DFT results

crystal & symmetry & system & method & remark & result \\
\hline
tetragonal CrBr$_2$ & P4$_2$/mnm, No. 136 & - & HISS & - & largest local spin magnetic moment μ$_{spin}$ 3.592 μ_B \\
tetragonal CuCo$_2$Zr$_2$ & P4/mbm, No. 127 & - & PET-OMat-S (machine-learned potential) & - & K$_0$ 139 GPa \\
monoclinic Ag$_3$BaSb$_2$ & C2/m, No. 12 & - & HISS & - & calculated electronic band gap 0.00 eV \\
monoclinic ordered W$_{0.4}$Mo$_{0.6}$S$_2$ & Cm, No. 8 & free-standing 2D crystal, 1 ML & r2SCAN+rVV10 & - & cleaving energy 0.36 J/m² \\
TaOI$_2$ & - & free-standing 2D crystal & DFT-HSE06 & - & calculated max. energy gap near E$_F$ 1.815 eV; calculated highest occupied to lowest unoccupied eigenvalue gap 1.815 eV \\
Fr5HF4 & I4/m & - & PET-MAD-S 1.6 (machine-learned potential) & without LO-TO splitting & ω$_{max}$(Γ) 317 cm⁻¹ \\
BaW2O6 & C2/m & Cs substituting for Ba, 1 in 4 & vdW-DF-cx & doubtful: it includes the strain energy of another functional's geometry & substitution energy E$_{sub}$ 4.21 eV \\
trigonal Ga$_3$ZnY$_2$ & P3m1, No. 156 & - & DFT-PBEsol & - & elastic stiffness coefficient c$_{33}$ 93.13 GPa; elastic stiffness coefficient c$_{44}$ 72.07 GPa; ν$_{VRH}$ 0.219; v$_L$ (polycrystal) 4.926 km/s; aggregate shear-wave velocity V$_S$ 2.954 km/s; Debye temperature from elastic constants 361.8 K \\
tetragonal Ti$_2$CO & I4$_1$/amd, No. 141 & (110) surface plane, 4.5 Å thick layer & PBEsol+DMFT & - & long-time d-shell moment in the paramagnet (maximum over sites) 0.136 μ_B; largest instantaneous d-electron local moment 1.545 μ_B; m*/m$_{band}$ 1.205 \\
monoclinic Al$_4$In$_3$P$_2$As$_5$ & Cm, No. 8 & - & DFT-HSE06 & - & arithmetic mean of the Voigt and Reuss shear moduli 39.29 GPa; Hill Young's modulus E$_H$ 99.50 GPa; ν$_{VRH}$ 0.266; hardness (Vickers, empirical estimate) 5.934 GPa; v$_L$ (polycrystal) 5.339 km/s; aggregate shear-wave velocity V$_S$ 3.014 km/s \\
orthorhombic ordered Zr$_{0.25}$Ti$_{0.75}$N & Pmmm, No. 47 & - & SCAN+rVV10 & - & density of states N(E) averaged over approximately E$_F$ ± 0.4 eV 0.402 states/eV per atom \\
rhombohedral CrFrSe$_2$ & R3m, No. 160 & (11$\bar{2}$0) surface plane, 7.7 Å thick layer & rMGGAC & doubtful & ionization potential (IP) 2.72 eV \\